| Compound | Space group | Case | Method | Result |
|---|---|---|---|---|
| MgAlIn$_2$ | I-4m2, #119 | (001) in-plane biaxial strain of +3% | MACE-MPA-0 (machine-learned potential) | lowest Γ-point phonon frequency excluding acoustic modes (imaginary reported as negative) 81.02 cm-1 |
| Ga$_3$AlBP$_5$ | R3m, #160 | - | GFN1-xTB (tight binding) | lowest Γ-point phonon frequency excluding acoustic modes (imaginary reported as negative) 55.68 cm-1 |
| MgCu$_2$WO$_6$ | R3, #146 | - | r²SCAN | lowest Γ-point phonon frequency excluding acoustic modes (imaginary reported as negative) -731.0 cm-1 |
| Li2CrOCl5 | Cm | - | PET-OMat-S (machine-learned potential) | lowest Γ-point phonon frequency excluding acoustic modes (imaginary reported as negative) 40.92 cm-1 |
| Ir$_2$CuAl | Fm-3m, #225 | - | DFT-LDA | lowest Γ-point phonon frequency excluding acoustic modes (imaginary reported as negative) 139.2 cm-1 |
| ordered MgSe$_{0.125}$S$_{0.125}$Te$_{0.75}$ | Pm, #6 | +2% strain along [010], no Poisson relaxation | GGA-PBEsol | lowest Γ-point phonon frequency excluding acoustic modes (imaginary reported as negative) 40.80 cm-1 |
| GaAs (gallium monoarsenide) | P4$_2$/mnm, #136 | - | AM05 | lowest Γ-point phonon frequency excluding acoustic modes (imaginary reported as negative) 28.02 cm-1 |
| Cd3HgS3Te | R3m | - | GGA-PBEsol | lowest Γ-point phonon frequency excluding acoustic modes (imaginary reported as negative) 28.77 cm-1 |
| ordered MgSe$_{0.5}$Te$_{0.5}$ | I-42d, #122 | - | r²SCAN | lowest Γ-point phonon frequency excluding acoustic modes (imaginary reported as negative) 67.61 cm-1; average lattice thermal conductivity at 300 K 10.98 W m⁻¹ K⁻¹; lattice thermal conductivity κ$_⊥$ (normal to c) at 300 K 11.01 W m⁻¹ K⁻¹; κ$_L$ along the c axis at 300 K 10.94 W m⁻¹ K⁻¹; mean κ$_{lat}$ of the monoisotopic crystal at T = 300 K 11.53 W m⁻¹ K⁻¹ |
| CaPdGa$_2$Ge | I4mm, #107 | - | HSE03 | lowest Γ-point phonon frequency excluding acoustic modes (imaginary reported as negative) 102.8 cm-1 |
| MnCo$_2$Sn | Fm-3m, #225 | [110]–[001] shear strain: +1.12% | r²SCAN | lowest Γ-point phonon frequency excluding acoustic modes (imaginary reported as negative) 206.0 cm-1 |
| ordered BeSnP$_{0.5}$As$_{1.5}$ | C2, #5 | (001) in-plane biaxial strain of -1.5% | HSE | lowest Γ-point phonon frequency excluding acoustic modes (imaginary reported as negative) 87.37 cm-1 |
| AuSbF$_6$ | R-3, #148 | - | HSE | lowest Γ-point phonon frequency excluding acoustic modes (imaginary reported as negative) 35.22 cm-1 |
| KLiCdO$_2$ | P3m1, #156 | - | GGA-PBEsol | lowest Γ-point phonon frequency excluding acoustic modes (imaginary reported as negative) 100.0 cm-1 |
| ordered Hf$_{0.5}$Zr$_{0.5}$NbSi | I4mm, #107 | - | HSE | lowest Γ-point phonon frequency excluding acoustic modes (imaginary reported as negative) 120.6 cm-1 |
| Mg5NiO6 | C2/m | - | r²SCAN | lowest Γ-point phonon frequency excluding acoustic modes (imaginary reported as negative) 235.4 cm-1 |